With DFT-PBEsol, we obtain for KLaO2 [P63/mmc] a shear modulus (VRH average) of 32.81 GPa, a Hill-averaged Young's modulus of 85.11 GPa, an elastic stiffness coefficient c11 of 162.0 GPa, an elastic stiffness coefficient c12 of 59.93 GPa and an elastic stiffness coefficient c13 of 27.92 GPa.
With PET-OMAD-S (machine-learned potential), we obtain for CdHg4S2Se3 [No. 160] a shear modulus (VRH average) of 14.36 GPa, a Hill-averaged Young's modulus of 39.51 GPa, an elastic stiffness coefficient c11 of 77.71 GPa, an elastic stiffness coefficient c12 of 42.51 GPa, an elastic stiffness coefficient c13 of 37.92 GPa and an elastic stiffness coefficient c33 of 84.26 GPa.
Calculations on Sr2Pt3Sn [No. 166] with PET-OMat-S (machine-learned potential) yield a shear modulus (VRH average) of 39.14 GPa, a Hill-averaged Young's modulus of 103.2 GPa, an elastic stiffness coefficient c11 of 157.1 GPa, an elastic stiffness coefficient c12 of 55.92 GPa, an elastic stiffness coefficient c13 of 64.83 GPa and an elastic stiffness coefficient c33 of 168.1 GPa.
Calculations on Ca2Ag6AlGa3 [No. 187] with PET-OMat-S (machine-learned potential) yield a shear modulus (VRH average) of 29.04 GPa, a Hill-averaged Young's modulus of 76.24 GPa, an elastic stiffness coefficient c11 of 104.2 GPa, an elastic stiffness coefficient c12 of 52.06 GPa, an elastic stiffness coefficient c13 of 42.08 GPa and an elastic stiffness coefficient c33 of 129.7 GPa.
With DFT-PBEsol, we obtain for FrPtH [No. 63] a shear modulus (VRH average) of 8.44 GPa, a Hill-averaged Young's modulus of 22.86 GPa, a ν (Hill average) of 0.355, a longitudinal sound velocity vl (polycrystalline) of 2.046 km s⁻¹ and an aggregate shear-wave velocity VS of 0.971 km s⁻¹.
With DFT-HSE06, we obtain for BaCdCu2P2 [No. 164] a shear modulus (VRH average) of 31.89 GPa, a Hill-averaged Young's modulus of 83.91 GPa, an elastic stiffness coefficient c11 of 156.1 GPa, an elastic stiffness coefficient c12 of 48.35 GPa, an elastic stiffness coefficient c13 of 46.00 GPa and an elastic stiffness coefficient c33 of 103.6 GPa.
With PET-OMat-S (machine-learned potential), we obtain for MgAu2Sn [No. 225] a shear modulus (VRH average) of 5.23 GPa, a Hill-averaged Young's modulus of 15.33 GPa, an elastic stiffness coefficient c11 of 77.89 GPa, an elastic stiffness coefficient c12 of 74.67 GPa, an elastic stiffness coefficient c44 of 10.87 GPa and a ν (Hill average) of 0.466.
With DFT-PBEsol, we obtain for CuBiTe [No. 31] a shear modulus (VRH average) of 21.60 GPa, a Hill-averaged Young's modulus of 58.55 GPa, a ν (Hill average) of 0.355, a longitudinal sound velocity vl (polycrystalline) of 3.264 km s⁻¹, an aggregate shear-wave velocity VS of 1.547 km s⁻¹ and a θD from elastic constants of 178.3 K.
With PET-MAD-S 1.6 (machine-learned potential), we obtain for Ag2CdSnSe2Te2 [No. 42] a shear modulus (VRH average) of 12.21 GPa, a Hill-averaged Young's modulus of 33.50 GPa, a ν (Hill average) of 0.372, a longitudinal sound velocity vl (polycrystalline) of 3.219 km s⁻¹, an aggregate shear-wave velocity VS of 1.454 km s⁻¹ and a θD from elastic constants of 155.5 K.
With Stillinger-Weber (force field), we obtain for HgZn5Te6 [No. 21] a shear modulus (VRH average) of 19.72 GPa, a Hill-averaged Young's modulus of 52.53 GPa, a ν (Hill average) of 0.332, a longitudinal sound velocity vl (polycrystalline) of 3.576 km s⁻¹, an aggregate shear-wave velocity VS of 1.794 km s⁻¹ and a θD from elastic constants of 194.5 K.
With SevenNet-0 (machine-learned potential), we obtain for ScCu4Al [No. 216] a shear modulus (VRH average) of 28.95 GPa, a Hill-averaged Young's modulus of 79.90 GPa, an elastic stiffness coefficient c11 of 135.2 GPa, an elastic stiffness coefficient c12 of 98.91 GPa, an elastic stiffness coefficient c44 of 39.60 GPa and a ν (Hill average) of 0.380.
With SevenNet-0 (machine-learned potential), we obtain for Ti7InN2 [Fm-3m] a shear modulus (VRH average) of 51.81 GPa, a Hill-averaged Young's modulus of 138.5 GPa, an elastic stiffness coefficient c11 of 211.8 GPa, an elastic stiffness coefficient c12 of 106.2 GPa, an elastic stiffness coefficient c44 of 51.16 GPa and a ν (Hill average) of 0.337.